optB88-vdW//rev-vdW-DF2 gives the reaction N2H4* → 2 NH2* on Rh(111) precovered with 1.3 hfac per nm² (1.57 nm² cell, hfac: hexafluoroacetylacetonate) (remark: the same calculation in rev-vdW-DF2 missed its lab check on clean surfaces' barriers; the clean surface's cell may differ in width) a transition-state energy relative to that on the clean surface, both referenced to the gas phase of -0.41 eV.